Simulation summary

With r2SCAN+rVV10, we obtain for MoCl5 adsorbed on a full inhibitor layer of (dimethylamino)trimethylsilane (bound by SiMe3(NMe2) → SiC5H14N* + ½ H2; 2.0 per nm²), less one molecule per cell, on bare Cu(100) (1.01 nm² cell) a nearest-neighbour distance from the molecule's Cl to surface Cu of 2.39 Å, a nearest-neighbour distance from the molecule's Mo to surface Cu of 2.65 Å, a z(Mo, precursor) − z(top heavy atom, undisturbed layer) of -2.4 Å and a sum of the Bader net atomic charges over the adsorbed molecule of -1.47 e.